Calculated properties

Formula; Space group; Functional; Formation energy per atom [eV/atom]
K₂MgTe₂; Ibam; r2SCAN meta-GGA; -1.2